{"compound": "Mo3FeB3", "space_group": "Cmcm", "system": "(130) surface plane", "method": "RPBE", "nitrogen adsorption energy calculated with the RPBE functional [eV]": -1.45}
{"compound": "CuZr4Se4S4", "space_group": "F-43m", "method": "DFT-r2SCAN", "density [g cm⁻³]": 4.93, "signed distance to the hull of all other phases (positive above) [meV atom⁻¹]": 12, "cohesive energy [eV atom⁻¹]": 5.28, "density of states at the Fermi level [per eV per atom]": 0.27}
{"compound": "Ta3O6N", "space_group": "Cm", "system": "(010) surface plane, against: GaAs", "method": "r2SCAN+rVV10", "remark": "a learned potential puts a cut that couldn't be used 0.17 J/m² lower", "ionization potential (semilocal DFT) [eV]": 6.96, "electron affinity χ from a semilocal functional [eV]": 4.58}
{"compound": "La2ZrSe5", "space_group": "Pnma", "method": "r2SCAN+rVV10", "shear modulus G [GPa]": 35, "elastic modulus [GPa]": 91}
{"compound": "AgZn3InS5", "space_group": "P1", "method": "r2SCAN+rVV10", "Wulff shape flatness": 1.21, "fractional area of the dominant set of symmetry-equivalent faces on the Wulff polyhedron [%]": 20}
{"compound": "Sr3La(CN2)2F5", "space_group": "Cm", "method": "r2SCAN+rVV10", "net magnetic moment μ [Bohr magnetons per atom]": 0.00}
{"compound": "Fe7Co4Ga", "space_group": "P4/mmm", "system": "(001) surface plane, slab: large", "method": "DFT-r2SCAN", "E_ads(H) from r2SCAN [eV]": -0.49, "E_ads(S) from r2SCAN [eV]": -3.05, "r²SCAN adsorption energy difference ΔE_H* − ΔE_S* [eV]": 2.56}
{"compound": "Zn7Be8IrS16", "space_group": "P1", "method": "r2SCANh", "net magnetic moment μ [Bohr magnetons per atom]": 0.00}
{"compound": "MgGa2GeN4", "space_group": "I-42m", "system": "(112) surface", "method": "DFT-r2SCAN", "remark": "may be polar", "surface formation energy [J/m^2]": 2.61}
{"compound": "MgRuB", "space_group": "Fddd", "method": "r2SCAN+rVV10", "density [g cm⁻³]": 5.81, "signed distance to the hull of all other phases (positive above) [meV atom⁻¹]": 39, "cohesive energy [eV atom⁻¹]": 5.19, "density of states at the Fermi level [per eV per atom]": 0.22}
{"compound": "Tb3PSe2", "space_group": "Immm", "method": "DFT-r2SCAN", "ΔEf [eV atom⁻¹]": -2.06}
{"compound": "Cu2ScO4", "space_group": "C2/c", "system": "compare: mixture", "method": "RPBE against the same mixture relaxed again", "RPBE energy relative to the mixture of competing phases [meV atom⁻¹]": 62}
{"compound": "Zr4Ga3Ge", "space_group": "Pmm2", "method": "r2SCAN, for its lowest face", "E_surf [J/m^2]": 1.59, "work function [eV]": 3.16}
{"compound": "ScHf2N3", "space_group": "Immm", "method": "DFT-r2SCAN", "density [g cm⁻³]": 10.71, "signed distance to the hull of all other phases (positive above) [meV atom⁻¹]": -1, "cohesive energy [eV atom⁻¹]": 7.23, "density of states at the Fermi level [per eV per atom]": 0.25}
{"compound": "ScF3", "space_group": "Pm-3m", "system": "NSP calculation", "method": "r2SCAN+rVV10", "density [g cm⁻³]": 2.60, "cohesive energy [eV atom⁻¹]": 5.99, "experiment": "ScF3 (Pm-3m): density = 2.5 g/cm³, cohesive energy = 5.86 eV per atom (heats of formation)"}
{"compound": "ZrNi2Si2", "space_group": "I4/mmm", "system": "H interstitial defect", "method": "DFT-r2SCAN", "binding energy of a single interstitial H atom [eV]": -0.66, "ΔV_rel(H_i) [Å^3]": 2.2, "ΔM_tot of the cell on adding one H atom [μ_B]": 0.00}
{"compound": "AuCu3-type ScPd3", "system": "(110) surface plane", "method": "DFT-r2SCAN", "surface formation energy [J/m^2]": 1.79}
{"compound": "2H-AgFeO2", "space_group": "P63/mmc", "method": "r2SCAN+U", "K0 [GPa]": 149}
{"compound": "LiNiBO3", "space_group": "C2/c", "method": "r2SCAN+U", "K0 [GPa]": 113}
{"compound": "Ce5Si3", "space_group": "I4/mcm", "method": "DFT-r2SCAN", "shear modulus G [GPa]": 38, "elastic modulus [GPa]": 94}
{"compound": "Ba5PbBi2", "space_group": "Cmcm", "method": "DFT-r2SCAN", "density [g cm⁻³]": 5.91, "signed distance to the hull of all other phases (positive above) [meV atom⁻¹]": 9, "cohesive energy [eV atom⁻¹]": 3.20, "density of states at the Fermi level [per eV per atom]": 0.04}
{"compound": "BiTeO4", "space_group": "Cc", "method": "r2SCAN+rVV10", "density [g cm⁻³]": 8.05, "signed distance to the hull of all other phases (positive above) [meV atom⁻¹]": -13, "cohesive energy [eV atom⁻¹]": 4.04}
{"compound": "Ga4GeSb2Te", "space_group": "I-42m", "method": "DFT-HSE06", "calculated smallest direct gap [eV]": 0.83}
{"compound": "Re7Fe3", "space_group": "P21", "method": "DFT-r2SCAN", "average volume per atom [Å³ per atom]": 13.7}
{"compound": "Bi4GeTe7", "space_group": "P-3m1", "system": "(0001) surface plane", "method": "RPBE", "hydrogen adsorption energy calculated with the RPBE functional [eV]": 0.71}
{"compound": "BN", "space_group": "F-43m", "system": "Hg replacing B", "method": "the study of a defect (r2SCAN, against HSE06's band edges)", "defect formation energy E_f (EF at midgap, most favorable chemical potentials) [eV]": 12.97}
{"compound": "SrGa2O4", "space_group": "P2_1/c", "method": "r2SCAN, with faces that a learned potential relaxed and DFT didn't", "energy of formation of a 5 nm nanocrystal based on surface slabs optimised with an ML potential instead of DFT [eV atom⁻¹]": -2.307}
{"compound": "Li2Ga7", "space_group": "Cm", "method": "DFT-r2SCAN", "average volume per atom [Å³ per atom]": 18.9}
{"compound": "Gd4PbSb2", "space_group": "I-42d", "method": "r2SCAN+rVV10", "ΔEf [eV atom⁻¹]": -1.07}
{"compound": "Hf2TcSi2", "space_group": "P4/mbm", "method": "DFT-r2SCAN", "ΔEf [eV atom⁻¹]": -0.85}
{"compound": "CsLaZnS3", "space_group": "Cmcm", "method": "r2SCAN+rVV10", "energy of the self-trapped hole level above the valence band maximum [eV]": 0.64, "EST(h⁺) [eV]": 0.19}
{"compound": "SrCdHf7O16", "space_group": "R3", "method": "DFT-r2SCAN", "shear modulus G [GPa]": 90, "elastic modulus [GPa]": 233}